First-principles data

bare (0001)-oriented ruthenium surface, ordered monolayer of the alkyne C12H5F17 (R-C≡CH → RCC* + ½ H2, R = 1H,1H,2H,2H-perfluorodecyl), 2.27 molecules per nm², 1 per cell by rev-vdW-DF2 (remark: this kind of calculation missed its lab check) -> molecular layer thickness, taken as the vertical distance from the uncoated surface's top atom to the layer's top atom, H not counted 11.3 angstrom